Simulation summary

GGA-PBEsol predicts that hexagonal TiC [P6̄m2] (remark: without LO-TO splitting) has a highest Γ-point phonon frequency of 427 cm-1.